{"compound": "tetragonal SrTiO3", "system": "iridium replacing titanium (IrTi), charge +1, spin 1, about C1 symmetry, nucleus: Ti with 6 O at 1.86 to 2.11 Å, 3.99 Å from the atom with the most spin, mean of 2 alike", "method": "r²SCAN on HSE06 geometries", "remark": "hardly checked against measurements for such a metal; some of the distortion may be the host's own; in a test radical the isotropic part was over 25% off the all-electron value", "⁴⁷Ti Fermi contact term a_iso [MHz]": 0.83, "dipolar hyperfine constant T for ⁴⁷Ti (A∥ = a_iso + 2T) [MHz]": -0.04}
{"compound": "rutile TiO2", "space_group": "P42/mnm, tetragonal", "system": "fluorine-fluorine pair (FO–FO), charge +1, spin 1/2, about C1 symmetry, nucleus: Ti with 6 O at 2.01 to 2.04 Å, with the most spin", "method": "hybrid DFT (HSE06)", "remark": "hardly checked against measurements for such a metal; this charge is never the stable one; much of the isotropic part may be the PAW potential's error; the orbital term is left out, and may be large", "⁴⁷Ti Fermi contact term a_iso [MHz]": 29.6}
{"compound": "ferroelectric orthorhombic HfO2", "system": "titanium-nitrogen pair (TiHf–NO), charge 0, spin 1/2, on the O site with 3 Hf at a mean 2.10 Å, about C1 symmetry, nucleus: Ti with 1 N at 1.94 Å and 6 O at 2.03 to 2.28 Å, part of the defect, 1.94 Å from the atom with the most spin", "method": "r²SCAN on HSE06 geometries", "remark": "transition-metal guests' couplings missed their lab check; this charge is never the stable one; the electron may be partly the host's own; in a test radical the isotropic part was over 25% off the all-electron value", "⁴⁷Ti Fermi contact term a_iso [MHz]": 6.77, "dipolar hyperfine constant T for ⁴⁷Ti (A∥ = a_iso + 2T) [MHz]": 0.33}